Q: What does DFT (PBE) give for Ni2LuB2C (I4/mmm)?
A: The ΔH_f is -0.5 eV/atom.

Q: What does DFT (PBEsol) give for AlNbO4 (Pmn21)?
A: The electron effective mass is 1.27 m₀.

Task: estimate the DFT (PBE) result for ScNaK2F6 (P4/mmm) ((110) biaxial strain, ε = +1.6%).
Answer: calculated E_gap 4.9 eV

Experimentally, SnO2 (tetragonal, P42/mnm) has a formation enthalpy of -577.6 kJ/mol (298.15 K).
Task: estimate the r2SCAN meta-GGA result for SnO2 (I-42d) (remark: doubtful: it includes the strain energy of another functional's geometry).
Answer: ΔH_f -1.4 eV/atom

Task: estimate the DFT (PBE) result for Sc5YN6 (P-3m1) ((0001) biaxial strain, ε = +2.4%).
Answer: N(E) within ~0.4 eV of E_F 0.037 states/eV per atom

Task: estimate the PET-OMat-S (machine-learned potential) result for ScGaN2 (Pmmn).
Answer: volume 11 Å3/atom

Q: What does MACE-MPA-0 (machine-learned potential) give for MnP-type FeAs (+1.6% biaxial strain in (001), no Poisson relaxation)?
A: The E(ε) − E(0) is 5.463 meV atom⁻¹ and the average in-plane stress (σ_xx + σ_yy)/2 (tensile > 0) is 3.873 GPa.

Q: What does SevenNet-l3i5 (machine-learned potential) give for HfFe2BaO6 (R3) ((10-10) biaxial strain, ε = -1%)?
A: The volume is 13 Å3/atom.